Calculated properties

Formula  System  Theory  Remark  Intrinsic coercive field from the path's steepest slope (forward) [MV/cm]  Intrinsic coercive field from the path's steepest slope (backward) [MV/cm]
polar orthorhombic ZrO2 (space group 29) with a cation-site Ti fraction of 12.5%  biaxially strained (-2%) (001) film, single Zr28Ti4O64 SQS, coherent polarization reversal by exchange of the polar and nonpolar spacer layers  r2SCAN+rVV10  this method missed its lab check; real films switch at far lower fields  11.3  10.9
polar orthorhombic (Pca21) ZrO2  (011)-oriented layer strained biaxially by -1%, whole-crystal polarization flip in which oxygen goes through the planes of metal atoms, by way of Pbcm  DFT (PBEsol)  the same calculation in r2SCAN+rVV10 missed its lab check; real films switch at far lower fields  14.7  14.7
Pca2₁ Hf0.25Zr0.75O2 with 6.25% Y on cation sites, compensated by vacancies on 1.56% of O sites  stress-free, single Zr23Hf7Y2O63 special quasirandom structure, collective polarization reversal through the Pbcm intermediate with oxygen crossing the cation planes  r2SCAN+rVV10  this method missed its lab check; real films switch at far lower fields  16.4  15.2
Pca2₁ Hf0.5Zr0.5O2 with 3.12% Sr on cation sites, compensated by vacancies on 1.56% of O sites  biaxially strained (-1%) (111) film, single Zr16Hf15SrO63 SQS, coherent polarization reversal by exchange of the polar and nonpolar spacer layers  DFT-LDA  the same calculation in r2SCAN+rVV10 missed its lab check; real films switch at far lower fields  10.1  7.9